Computed values

| Compound | Space group | Functional | Remark | Formation energy [eV per atom] |
|---|---|---|---|---|
| PbBi2Po4 | R-3m | r2SCAN+rVV10+SOC | doubtful: it includes the strain energy of another functional's geometry | -0.10 |